First-principles data

CaTeO3 in Pnma was studied in r2SCAN, where its ε∞ (r2SCAN) equals 3.77.

BNH2 in Cmc21 was studied in HSE06, where its calculated band-gap energy equals 6.8 eV.

Within HSE06 with spin-orbit coupling, CuGaSi2P4 in Pmn21 is found to have an Eg,dir − Eg (HSE06+SOC) of 0.08 eV and a SOC-induced band gap narrowing (HSE06) of 0.00 eV.

CsTaB2O6 in Cm was studied in r2SCAN, where its calculated band-gap energy equals 3.9 eV.